Formula	Space group	Case	Theory	Remark	¹⁷O NQCC [MHz]	net spin within the atom's Voronoi cell [electrons]
monoclinic zirconium oxide	P21/c	Va(O)-Ca(Zr), charge +1, spin 1/2, on the O site with 3 Zr at a mean 2.09 Å, about C1 symmetry, nucleus: O with 2 Zr at 2.15 to 2.25 Å and 1 Ca at 2.27 Å, with the most spin	r2SCAN on HSE06 geometries	this charge is never the stable one	-13.1	0.749
monoclinic hafnium dioxide	-	Va(O)-Sr(Hf), charge +1, spin 1/2, on the O site with 3 Hf at a mean 2.08 Å, about C1 symmetry, nucleus: O with 2 Hf at 2.06 to 2.21 Å and 1 Sr at 2.34 Å, with the most spin	r2SCAN on HSE06 geometries	this charge is never the stable one	-11.1	0.628
alpha-Al2O3	R-3c	Hf on Al's site next to Zr on Al's site, charge -1, spin 1/2, about C1 symmetry, nucleus: O with 2 Al at 1.74 to 1.82 Å, 1 Hf at 2.09 Å and 1 Zr at 2.11 Å, 2.11 Å from the atom with the most spin	r2SCAN on HSE06 geometries	-	-2.28	0.050
quartz (silicon dioxide)	P3221	Re(Si), charge 0, spin 1/2, about C2 symmetry, nucleus: O with 1 Si at 1.63 Å and 1 Re at 1.86 Å, 1.86 Å from the atom with the most spin, mean of 2 alike	r2SCAN on HSE06 geometries	-	-3.67	0.058